ordered Hg₀.₅Zn₀.₅Se in P3m1, biaxially strained by +0.8% in the (0001) plane by r²SCAN → energy relative to the unstrained cell 0.908 meV/atom, mean in-plane stress, positive in tension 0.729 GPa
ordered Hf₀.₂₅Ti₀.₇₅O₂ in P2, biaxially strained by +1% in the (001) plane by PET-OMAD-S+D3(BJ) (machine-learned potential) → energy relative to the unstrained cell 2.189 meV/atom, mean in-plane stress, positive in tension 3.331 GPa
SnMg₂SiN₄ in I4̄, +3% (100) biaxial strain, out-of-plane dimension fixed by PBEsol → energy relative to the unstrained cell 21.28 meV/atom, mean in-plane stress, positive in tension 8.943 GPa
ZrTi6N7 in R-3m, +0.75% uniaxial strain along [1-100] by PET-OMAD-S (machine-learned potential) → energy relative to the unstrained cell 0.633 meV/atom, uniaxial stress, positive in tension 2.723 GPa
rutile TiO₂ in P4₂/mnm, biaxially strained by +2.25% in the (001) plane by PBE → energy relative to the unstrained cell 10.03 meV/atom, mean in-plane stress, positive in tension 6.802 GPa
Ga₃In₃N₄Sb₂ in Cm, biaxially strained by -1.5% in the (100) plane by PBEsol (remark: doubtful) → energy relative to the unstrained cell 3.522 meV/atom
TaBiBa₂O₆ in Pmm2, +4.5% (001) biaxial strain, out-of-plane dimension fixed by PBE → energy relative to the unstrained cell 28.32 meV/atom, mean in-plane stress, positive in tension 5.019 GPa
MnNaO₂ in P2/c, biaxially strained by -0.8% in the (010) plane by SevenNet-l3i5+D3(BJ) (machine-learned potential) → energy relative to the unstrained cell 0.996 meV/atom, mean in-plane stress, positive in tension -1.824 GPa
ilmenite FeTiO₃, under +4.5% shear between [11̄00] and [0001] by PET-OMat-S (machine-learned potential) → energy relative to the unstrained cell 2.252 meV/atom, shear stress 1.641 GPa
MoS₂, two-dimensional (2D) nanosheet, uniaxially strained in-plane by +0.5%, normal to a shortest lattice vector by SevenNet-l3i5 (machine-learned potential) → energy relative to the unstrained cell 0.207 meV/atom, uniaxial stress, positive in tension 0.459 N/m
V2MoO8, sheet, +0.5% uniaxial strain along a shortest lattice vector by MACE-MPA-0 (machine-learned potential) → energy relative to the unstrained cell 0.152 meV/atom, uniaxial stress, positive in tension 0.313 N/m
MgZnO2 in P3m1, -1.6% uniaxial strain along [11-20] by PBE → energy relative to the unstrained cell 1.284 meV/atom, uniaxial stress, positive in tension -2.003 GPa
Hf2VC3 in C2/m, -2% uniaxial strain along [010] by PET-OMAD-S (machine-learned potential) → energy relative to the unstrained cell 5.999 meV/atom, uniaxial stress, positive in tension -8.777 GPa
ZrTiO4 in Cmmm, -1.5% uniaxial strain along [001] by LDA → energy relative to the unstrained cell 2.976 meV/atom, uniaxial stress, positive in tension -5.706 GPa
GeSb₂Se₄, two-dimensional (2D) nanosheet, ε_biax = +2.4% in plane by rev-vdW-DF2 → energy relative to the unstrained cell 7.846 meV/atom, mean in-plane stress, positive in tension 2.585 N/m
Cs2HfCl6 in Fm-3m, +3% biaxial strain in the (110) plane by PET-OMat-S+D3(BJ) (machine-learned potential) → energy relative to the unstrained cell 3.543 meV/atom, mean in-plane stress, positive in tension 0.587 GPa
zinc blende AlP in F4̄3m, biaxially strained by +1.2% in the (110) plane by LDA → energy relative to the unstrained cell 3.139 meV/atom, mean in-plane stress, positive in tension 2.129 GPa
AlBN₂ in P3m1, [0001] axis strained uniaxially by +1.2% by PBEsol → energy relative to the unstrained cell 2.164 meV/atom, uniaxial stress, positive in tension 7.131 GPa
Co₂MoTi₃ in Fmm2, [100] axis strained uniaxially by +1% by SevenNet-0 (machine-learned potential) → energy relative to the unstrained cell 0.407 meV/atom, uniaxial stress, positive in tension 0.918 GPa
TiHfSr₂O₆ in Amm2, [100] axis strained uniaxially by +1.2% by MACE-MPA-0 (machine-learned potential) → energy relative to the unstrained cell 1.422 meV/atom, uniaxial stress, positive in tension 2.807 GPa
LuScO₃ in P3m1, biaxially strained by +3.6% in the (0001) plane by PBEsol → energy relative to the unstrained cell 25.70 meV/atom, mean in-plane stress, positive in tension 9.499 GPa
InAlSb2 in P3m1, +0.5% biaxial strain in the (0001) plane by PBEsol → energy relative to the unstrained cell 0.507 meV/atom, mean in-plane stress, positive in tension 0.510 GPa
PdNi3Ge4 in Pm, -0.8% biaxial strain in the (010) plane by PET-OMat-S (machine-learned potential) → energy relative to the unstrained cell 0.544 meV/atom, mean in-plane stress, positive in tension -0.744 GPa
ordered ZnSe₀.₅Te₀.₅ in P3m1, [0001] axis strained uniaxially by -3.6% by Stillinger-Weber (force field) → energy relative to the unstrained cell 8.899 meV/atom, uniaxial stress, positive in tension -3.077 GPa
Sc3TaO7 in C2221, +2% biaxial strain in the (001) plane by PBE → energy relative to the unstrained cell 7.014 meV/atom, mean in-plane stress, positive in tension 4.878 GPa
GaAs, under +4.5% shear between [110] and [001] by optB88-vdW → energy relative to the unstrained cell 7.460 meV/atom, shear stress 2.209 GPa
NiAuIn2 in P2/m, +0.75% biaxial strain in the (100) plane by PET-OMat-S (machine-learned potential) → energy relative to the unstrained cell 0.779 meV/atom, mean in-plane stress, positive in tension 0.802 GPa
Mo₄S₃Se₃Te₂ in Pm, -3% (001) biaxial strain, out-of-plane dimension fixed by PBE+D3(BJ) → energy relative to the unstrained cell 27.40 meV/atom, mean in-plane stress, positive in tension -7.683 GPa
ε-FeSi, [111] axis strained uniaxially by -0.8% by SevenNet-0 (machine-learned potential) → energy relative to the unstrained cell 0.402 meV/atom, uniaxial stress, positive in tension -1.457 GPa
Rh₃YC in Pm3̄m, [111] axis strained uniaxially by +3% by PET-OMAD-S (machine-learned potential) → energy relative to the unstrained cell 7.690 meV/atom, uniaxial stress, positive in tension 5.914 GPa
NbTaNa₂O₆ in R3, biaxially strained by -1.5% in the (0001) plane by PET-OMat-S (machine-learned potential) → energy relative to the unstrained cell 5.191 meV/atom, mean in-plane stress, positive in tension -4.200 GPa
NiKPS₄ in P4₂/mnm, biaxially strained by +3% in the (001) plane by PET-OMat-S (machine-learned potential) → energy relative to the unstrained cell 8.992 meV/atom, mean in-plane stress, positive in tension 1.668 GPa